Crystal; Space group; Case; Method; Remark; Result
SnZn2O4; P4_122, tetragonal; interstitial cobalt atom (Co(i)); DFT-r2SCAN; "a lower state may be missing; the guest may have taken a host atom's site"; "number of unpaired electrons in the +4 charge state 1; number of unpaired electrons in the +3 charge state 0.0; number of unpaired electrons in the +2 charge state 3; local magnetic moment on the Co atom in charge state +4, within its PAW sphere 0.80 μB; local magnetic moment on the Co atom in charge state +2, within its PAW sphere 2.67 μB"
ferroelectric NbLiO3; R3c, rhombohedral; rhenium substitutional on lithium (Re(Li)); DFT-r2SCAN; the spin is unsure; "number of unpaired electrons in the +6 charge state 0.0; number of unpaired electrons in the +5 charge state 1; number of unpaired electrons in the +4 charge state 2; number of unpaired electrons in the +3 charge state 3; number of unpaired electrons in the +2 charge state 2; number of unpaired electrons in the 0 charge state 0.0"
wurtzite CdS; -; palladium substitutional on cadmium (Pd(Cd)); r2SCAN+rVV10; the spin is unsure; "number of unpaired electrons in the +1 charge state 3; number of unpaired electrons in the 0 charge state 2; number of unpaired electrons in the -1 charge state 1; local magnetic moment on the Pd atom in charge state +1, within its PAW sphere 1.15 μB; local magnetic moment on the Pd atom in charge state 0, within its PAW sphere 1.00 μB; local magnetic moment on the Pd atom in charge state -1, within its PAW sphere 0.60 μB"
2H-MoSe2; P63/mmc; Sc on Mo's site; r2SCAN+rVV10; the spin is unsure; "number of unpaired electrons in the -2 charge state 1; number of unpaired electrons in the -3 charge state 0.0; local magnetic moment on the Sc atom in charge state -2, within its PAW sphere 0.06 μB"